First-principles data

According to r²SCAN, monoclinic Hg6Si2O7 (C2/m) has a formation energy from the elements of -1.41 eV/atom.

At the HSE06, on the structure from r²SCANh, of the electrons alone, at long wavelengths level, orthorhombic calcium titanate (Pnma) shows a refractive index from the HSE06 hybrid functional of 2.244 and a birefringence Δn calculated with HSE06 of 0.008. Experiment gives CaTiO3 (Pnma) a refractive index of 2.34 (perovskite, mean index) and a size of the birefringence of 0.002 (perovskite, orthorhombic, single crystal, at 589 nm).

According to r²SCAN, Mg2CdZn2Se5 (Imm2) has a formation energy from the elements of -1.07 eV/atom.

According to r²SCAN+U, monoclinic Na3TiF6 (P2_1/c) has a volume of 12.6 A^3/atom.

At the HSE level, beta-strontium cyanamide shows a calculated bandgap energy of 4.38 eV.

At the r²SCAN level, the (01-12) surface of ferroelectric LiTaO3 (R3c) shows a surface energy of 1.07 J m-2.

At the r²SCAN+rVV10 level, cubic ordered Ga0.125Al0.875P (F-43m) shows a net spin moment of 0.00 Bohr magnetons per atom.

According to HSE, tetragonal CuCoBr4 (I-4) has a birefringence at 193 nm from the HSE06 band structure of 0.221 and a HSE06 refractive index at 193 nm of 2.03.